Calculated properties

orthorhombic VCr2InB4 (Pmmm, #47) | DFT-HSE06 | calculated E_gap 0.00 eV
trigonal Nb2Ta2SSe7 (P3m1, #156) | rev-vdW-DF2 | formation energy -0.87 eV/atom
rhombohedral MnB2GeO6 (R-3, #148), alternating spin-up and spin-down (0001) planes | DFT-PBEsol | largest atomic spin magnetic moment 4.357 μB | energy relative to the FM-initialized state -3.34 meV per Mn atom
orthorhombic Cu10Au2In3Bi (Pmmm, #47) | MACE-MPA-0 (machine-learned potential) | formation energy 0.07 eV/atom
CePtSi (P63/mmc), on the lattice of CeNiSi | DFT (LDA) | density of states within about 0.2 eV of the Fermi energy 1.468 states/eV per atom
orthorhombic FeCoPtPd (Pmmm, #47), keeping the FeCoPtNi lattice | MS2 | density of states within about 0.2 eV of the Fermi energy 0.402 states/eV per atom | mean Fermi velocity ⟨vF⟩ 5.697 10⁵ m/s | spin polarization near EF -18.13 % | largest atomic spin magnetic moment 3.022 μB
tetragonal Ca5Bi2O2 (P4/mmm, #123), +2.4% (001) biaxial strain | PET-MAD-S 1.6 (machine-learned potential) | energy relative to the unstrained structure 10.61 meV atom⁻¹ | half-trace of the in-plane stress tensor (compression negative) 2.798 GPa
hexagonal Hf2S (P63/mmc, #194) | r2SCAN+SOC | formation energy -1.18 eV/atom
hexagonal TiNb2 (P63/mmc, #194) | DFT-PBEsol | density of states within about 0.4 eV of the Fermi energy 1.410 states/eV per atom
rhombohedral SnPb14Si (R3m, #160) | DFT-r2SCAN | atomic volume 40.1 Å³ per atom
cubic CsH (Fm-3m, #225), keeping the RbH lattice | DFT-PBEsol | average nearest-neighbour interatomic distance 2.963 Å | mean Cs-site bond distance (CN = 6) 2.963 Å
tetragonal YLu2Hg3 (P4/mmm, #123) | DFT-PBEsol | atomic volume 23.7 Å³ per atom